First-principles data

According to optB88-vdW, Nb2Sn3Se10 (space group No. 12) (on the lattice of Nb2Sn3S10) has a computed E_gap of 0.00 eV.